DFT results

DFT-PBE gives BiCaSr (I4/mmm) a bulk modulus K of 26 GPa.
DFT-PBE gives cubic K2SnBr6 (Fm-3m) (on the lattice of K2SeBr6) (remark: doubtful) a hole effective mass (harmonic mean over directions) of 1.161 m₀.